| Formula | Symmetry | System | Method | Remark | Result |
|---|---|---|---|---|---|
| AgNb₂Se₄ | Cmcm | element: Ag, temperature: 600, vacancies: 0 | PET-OMat corrected by r2SCAN, by classical dynamics | - | log tracer diffusion coefficient of Ag (or its upper limit) at 600 K in the perfect crystal -4.60 log₁₀ of cm²/s; activation energy of Ag's diffusion in the perfect crystal, in dynamics under a potential corrected by DFT 0.16 eV |
| silver metaantimonate | C2/m | - | PET-MAD corrected by r2SCAN, by classical dynamics | an upper limit | log tracer diffusion coefficient of Ag (or its upper limit) at 600 K in the perfect crystal -8.02 log₁₀ of cm²/s; log10 of Ag's ionic conductivity (or its upper limit) at 600 K in the perfect crystal, in dynamics under a potential corrected by DFT -3.33 S/cm |